First-principles data

We ran DFT (PBEsol) on HfO2:(Al,Ta) in the polar Pca2₁ phase, on 6.25% and 6.25% of cation sites respectively ((001) film, εxx = εyy = 0%, single SQS cell (Hf28Al2Ta2O64)) (remark: not checked against measurements) and found that its lattice constant a is 5.230 Å, its lattice constant b is 4.981 Å and its lattice constant c is 5.020 Å. When Au diffusing by the vacancy mechanism in ruthenium aluminide (Pm-3m) (substitutional on the Ru site, paired with V_Ru) is calculated with r2SCAN meta-GGA, the Bader charge of Au (in the lowest state) is -1.81 e, the magnetic moment of Au (in the lowest state) is 0.0 μB, the relaxation volume (in the lowest state) is 2.0 Å³, the shortest Au-Al distance (in the lowest state) is 2.68 Å and the shortest Au-Ru distance (in the lowest state) is 2.92 Å. We ran ωB97M-V//r2SCAN+rVV10 on the ligand transfer F* + Si(CH3)3(NMe2) → NMe2* + SiF(CH3)3, which hands NMe2 to a top Si atom (originally bonded to 3 O and 1 F) on α-cristobalite SiO2(101) with 4.9 F per nm² (1.63 nm² cell) (remark: not checked against measurements) and found that its adsorption energy before reaction (negative if bound) is -0.64 eV, its reaction energy (from the separated reactants to the separated products) is -0.46 eV, its reaction energy (from the separated reactants to the adsorbed products, before desorption) is -0.90 eV and its desorption energy of the gaseous product is 0.44 eV. When the aqueous oxidation of the Si-Sn bond of SiH2(OH)-SnH3 (a cluster model of SiGeSn) by HO2⁻ (3 further explicit waters, etchant at 1 mol/L, multistep oxidation) is calculated with r2SCAN-D4/SMD//B3LYP-D4 (remark: this method missed its lab check), the Gibbs energy of the reactant complex relative to the separated reactants (25 °C) is -19.0 kJ/mol, the Gibbs energy of the first transition state relative to the separated reactants (Si-O forms, 25 °C) is 16.9 kJ/mol, the Gibbs energy of the first intermediate relative to the separated reactants (adduct, 25 °C) is -10.0 kJ/mol, the Gibbs energy of the second transition state relative to the separated reactants (Si-Sn breaks, 25 °C) is -7.0 kJ/mol, the Gibbs energy of the second intermediate relative to the separated reactants (with the bond broken and a new group on the center, 25 °C) is -52.6 kJ/mol and the Gibbs energy of the third transition state relative to the separated reactants (Sn-O forms and O-O breaks, 25 °C) is -42.6 kJ/mol. We ran DFT (PBEsol) on Mo_4 cluster on the clean TiN(100) surface (lowest-energy geometry found, no chemical reaction with the support) (remark: the same calculation in r2SCAN+rVV10 missed its lab check; a cluster changed between flat and heaped in this method) and found that its binding energy per atom against isolated adatoms (positive if bound) is 2.25 eV, its energy to detach one atom as an isolated adatom is 3.83 eV, its energy per atom relative to the bulk metal is 1.97 eV, its binding energy per atom against free atoms (positive if bound) is 5.14 eV and its energy to split into adsorbed clusters of 2 and 2 atoms is 3.32 eV. We ran r2SCAN meta-GGA on nickel monoaluminide (Pm-3m) (one-dimensional strain normal to (111), laterally clamped) (remark: past the first instability in r2SCAN) and found that its lowest phonon frequency (over a small supercell's wavevectors without the translations, negative if imaginary, at 15% tensile strain) is -1.48 THz and its lowest phonon frequency (over a small supercell's wavevectors without the translations, negative if imaginary, at 18% tensile strain) is -1.94 THz. When an S atom (bonded to H and C, and to 2 Ru of the surface) of intact adsorbed PhSH on bare Ru(0001) (coverage 0.99 per nm²) is calculated with r2SCAN+rVV10 (remark: at best metastable, as a reacted form is lower), the bond length S-H is 1.38 Å, the bond length S-C is 1.79 Å, the bond length S-Ru (to the surface) is 2.35 Å and the height above the adsorbate-free surface's top heavy atom is 1.9 Å. When an O atom (bonded to 2 In and 1 Zn at 1.94 to 2.18 Å) in amorphous InGaZnO_x (In/Ga/Zn molar ratio 3/1/1) (quenched structure 2, no defects) is calculated with r2SCAN meta-GGA (remark: such values missed their lab check; a learned potential made the glass), the quadrupole coupling C_Q of ¹⁷O is 4.70 MHz and the field-gradient asymmetry η is 0.35. When a substitutional C impurity paired with a substitutional Pt impurity (CSi–PtSi) in silicon (Cs configuration, almost trigonal C3v, q = -1) is calculated with RPBE at r2SCAN's lattice, the mean distance from C to 3 Si neighbours (for the defect's C, 64-site cell, one k-point) is 1.940 Å. We ran r2SCAN meta-GGA on an O atom (bonded to 2 In and 2 Zn; 3.41 Å from the defect) at interstitial H (charge -1; as H on metal; nearest metals In at 1.8 Å, In at 2.3 Å, Zn at 2.4 Å, Zn at 3.0 Å and Zn at 3.1 Å) in amorphous In-Ga-Zn oxide (In:Ga:Zn = 2:1:1) (remark: not checked against measurements; a learned potential made the glass; usually not the lowest form at this charge; without the cell's charged background, about 0.2 eV higher per unit of positive charge; with the core hole its sign may differ) and found that its initial-state O 1s binding-energy shift (relative to its element's mean in the defect-free film) is 0.15 eV and its initial-state O 1s binding-energy shift (relative to the same atom without the defect) is -0.03 eV. When a Hf atom (in C4H12HfN2; bonded to 2 N, and to 3 O of the surface) of the adsorbed product of the step Hf(NMe2)3* → Hf(NMe2)2* + NMe2* (earlier: Hf(NMe2)4 dissociates at its bond to NMe2) on bare w-ZnO(10-10) (surface coverage 0.75 nm⁻²) is calculated with r2SCAN on r2SCAN+rVV10 geometries (remark: the product may have lower forms), the Bader charge of Hf (ground state) is 2.53 e, the Bader charge of Hf (with the core hole, counting its charge) is 2.60 e and the adsorbate's gain of Bader electrons with the core hole (which overstates the charge transfer) is 0.60. We ran ωB97M-V//ωB97X-D3(BJ) on gaseous Os (name: osmium atom) (remark: not checked against measurements) and found that its adiabatic electron affinity is 0.75 eV.